t-HfO2 (101) slab in vacuum (P42/nmc, 8 cation layers), indexed on a 3.6 × 3.6 × 5.2 Å cell, bare by one-shot HSE06 on r2SCAN+rVV10 orbitals and geometries (remark: not checked against measurements; the k-mesh can miss a band edge) => energy from the valence band maximum to the vacuum level (average of both surfaces) 7.90 eV, electron affinity averaged over both surfaces 1.95 eV, calculated energy band gap (counting any surface states) 5.95 eV
amorphous InGaZnO4 cooled from the melt at 3 K/ps, O atom (neighbours Ga at 1.87 Å (which has 4 O), Ga at 1.88 Å (5 O), Zn at 1.99 Å (4 O); 2.63 Å from the defect) at interstitial H (charge 0; as H on metal; nearest metals Zn at 1.8 Å, Zn at 1.9 Å, Ga at 2.5 Å, Zn at 2.8 Å and Ga at 3.2 Å) by LAK on r2SCAN geometries (remark: a learned potential made the glass; the structure isn't a minimum in HSE06; this form is never the stable one in HSE06) => ¹⁷O a_iso -25.4 MHz, smallest-magnitude ¹⁷O A-tensor principal component -14.4 MHz, intermediate-magnitude principal value of the ¹⁷O hyperfine tensor -14.6 MHz, ¹⁷O HFC tensor principal value of greatest magnitude -47.1 MHz
aqueous equilibrium [FeCl3(H2O)2]⁻ + Cl⁻ ⇌ [FeCl4]²⁻ + 2 H2O by PBE0-D3(BJ)/SMD//B3LYP-D4 with no outer waters (remark: the same calculation in ωB97M-V/SMD missed its lab check; the method's mean absolute error on like measurements is 8.8 log units) => lg K for complex formation at 25 °C 6.5
amorphous SiO2 with 4.1 OH per nm², reaction O-H* + Mo(C6H6)2 → O-Mo(C6H6)(C6H6·H)* at a full inhibitor layer of acetic acid (bound by AcOH + OH* → C2H3O2* + H2O; 3.4 per nm²), less one molecule per cell,, 1.45 nm² cell by r2SCAN+rVV10 (remark: not checked against measurements; a structure isn't fully relaxed; an unconfirmed saddle; one patch of a glass that a learned potential made; the slab has a lower form) => transition-state energy relative to the separated reactants 1.17 eV, ΔETS = ETS(with inhibitor) − ETS(without inhibitor), best site on each surface 1.17 eV